Calculations on a sheet of copper(II) sulfate with HISS yield an IP of 9.89 eV.
With HSE, we obtain for the (10-10) surface of SrPt2Ge [P63/mmc] (3.8 Å film) a calculated electronic band gap of 0.00 eV.
Calculations on a (101)-oriented tetragonal NbMoN surface [P4/nmm, tetragonal] (11.4 Å film) with HSE yield a vacuum work function of 4.35 eV.
Calculations on a (112̄0)-oriented trigonal Sc₂CuGa₃ surface [P3m1, trigonal] (6.3 Å film) with HSE yield an electronic density of states near the Fermi level (within about 0.2 eV) of 0.534 states/eV per atom.
Calculations on a (0001) film of TiZn₃ (about 8 Å thick, with Ag for the outermost Zn) with HISS yield an electronic density of states near the Fermi level (within about 0.2 eV) of 0.534 states/eV per atom.
Calculations on a (001)-oriented tetragonal nickel germanide surface [P4/nmm, tetragonal] (19.2 Å film) with HSEsol+SOC (remark: doubtful: it includes the strain energy of another functional's geometry) yield a γ_surf of 1.76 J m-2.
Calculations on Cd3Hg2ZnSbSe5 [P1] (middle pair) with GGA-PBEsol (remark: doubtful) yield a defect pairing energy (negative when pairing is favourable) of -0.318 eV.
With r²SCAN, we obtain for phosphorus incorporated on the tellurium sublattice (P_Te) (4-fold site) in rhombohedral Rh₃Te₈ [R3̄, rhombohedral] (1 in 24) an electronic density of states near the Fermi level (within about 0.4 eV) of 0.279 states/eV per atom.
Calculations on orthorhombic InGaPAs [Pmm2, orthorhombic] with r²SCAN yield a volume per atom of 24.2 Å³/atom.
Calculations on a (100)-oriented tetragonal V₃Ga₂ surface [P4/mbm, tetragonal] (13.0 Å film) with BEEF-vdW yield an electronic density of states near the Fermi level (within about 0.2 eV) of 0.880 states/eV per atom.
Calculations on a neutral indium antisite on the arsenic site (In_As) in trigonal InAlAsSb [P3m1, trigonal] (36-atom cell, from the pure elements) with optB88-vdW (remark: doubtful: it includes the strain energy of another functional's geometry) yield a defect formation enthalpy ΔHf of 2.33 eV.
Calculations on Sn substituting for Zn in Mg6IrZn [I4/mmm] (1 in 9) with HSE12s yield an electronic density of states near the Fermi level (within about 0.4 eV) of 0.270 states/eV per atom.